Simulation summary

| crystal | space group | method | remark | result |
|---|---|---|---|---|
| K3UV2Se6 | C2/m, no. 12 | HSE06 | - | calculated smallest direct gap 1.41 eV |
| Na2LiMnH6 | Fm-3m, no. 225 | HSE06 | - | calculated smallest direct gap 2.92 eV |
| C20H22B2N2O14 | P-1, no. 2 | HSE06 | - | calculated smallest direct gap 3.95 eV; calculated E_gap with SO coupling 3.63 eV |
| C11H20N2O2 | Pc, no. 7 | HSE06 | - | calculated smallest direct gap 6.02 eV; calculated E_gap with SO coupling 6.02 eV |
| Cs2AgAuH6 | I4/mmm, no. 139 | HSE06 | - | calculated smallest direct gap 3.47 eV; calculated E_gap with SO coupling 3.27 eV; calculated direct gap E_g,dir with spin-orbit coupling included 3.49 eV |
| BaDyCo4O7 | Cmc21, no. 36 | HSE06 | 4f levels left out | calculated smallest direct gap 2.17 eV |
| Rb2Nb3O5Cl7 | C2/c, no. 15 | r2SCAN | - | calculated smallest direct gap 2.84 eV |
| KRa2IO6 | Fm-3m, no. 225 | HSE06 | - | calculated smallest direct gap 4.69 eV; calculated E_gap with SO coupling 4.69 eV; calculated direct gap E_g,dir with spin-orbit coupling included 4.69 eV |
| ordered CdSe0.2S0.8 | R3m, no. 160 | HSE06 | - | calculated smallest direct gap 1.71 eV; calculated E_gap with SO coupling 1.59 eV; calculated direct gap E_g,dir with spin-orbit coupling included 1.59 eV |
| SrFeOS | P21/m, no. 11 | HSE06 | - | calculated smallest direct gap 2.86 eV |
| Li3NpTi2Se6 | C2/m | HSE06 | - | calculated smallest direct gap 1.19 eV |
| Tl3MoO3F3 | R3, no. 146 | HSE06 | - | calculated smallest direct gap 4.20 eV; calculated E_gap with SO coupling 3.89 eV; calculated direct gap E_g,dir with spin-orbit coupling included 4.02 eV |